[SevenNet-l3i5 (machine-learned potential)] MgZnGeSe2S2 (#5): ΔE_f = -0.70 eV/atom
[PBEsol+D3(BJ)] CuGa3P2Te2 (#115) (remark: doubtful: it includes the strain energy of another functional's geometry): ΔE_f = -0.22 eV/atom
[TM] Mn3PtAs (#115) (remark: doubtful: the cell isn't fully relaxed): ΔE_f = 0.26 eV/atom
[PBEsol] BaRu (#194): ΔE_f = 0.47 eV/atom
[PBEsol] Cd2ZnSeTe2 (#44): ΔE_f = -0.43 eV/atom
[PBEsol] Sr4Rh4PbSi3 (#107): ΔE_f = -0.68 eV/atom
[r²SCAN] HfZr2CN2 (#107): ΔE_f = -1.69 eV/atom
[HSE06] TiPt (#11): ΔE_f = -1.05 eV/atom
[SevenNet-0 (machine-learned potential)] HfIn2Al (I-4m2): ΔE_f = -0.10 eV/atom
[AM05] TiV2Si2C5 (#156): ΔE_f = 0.03 eV/atom
[r²SCAN] VAl (#166): ΔE_f = -0.10 eV/atom
[LDA] RbCaH2F (#123) (remark: doubtful: it includes the strain energy of another functional's geometry): ΔE_f = -1.57 eV/atom
[r²SCAN] GaAlBiSb (Cc): ΔE_f = -0.13 eV/atom
[MACE-MPA-0 (machine-learned potential)] PtNiGa (#194): ΔE_f = -0.46 eV/atom
[WC] GaAl2As3 (#21): ΔE_f = -0.40 eV/atom
[WC] ordered CsGeTe0.5Se0.5S2 (#1) (remark: doubtful: it includes the strain energy of another functional's geometry): ΔE_f = -0.60 eV/atom
[optB88-vdW] HfNbPd (#129): ΔE_f = -0.46 eV/atom
[PBEsol] ordered Ge0.875Sn0.125 (#8): ΔE_f = 0.03 eV/atom
[AM05] Co2NiIn2 (#160) (remark: doubtful: it includes the strain energy of another functional's geometry): ΔE_f = 0.19 eV/atom
[HSE06] Mg2Y3Hf (#123): ΔE_f = -0.03 eV/atom
[OFR2] PtAuAgIn (#131): ΔE_f = -0.22 eV/atom
[PBEsol] KC4N3 (P-1): ΔE_f = 0.13 eV/atom
[LDA] Zr3FeRh2 (#123) (remark: doubtful: it includes the strain energy of another functional's geometry): ΔE_f = -0.57 eV/atom
[LDA] Cs2HgSnSe4 (#82): ΔE_f = -0.74 eV/atom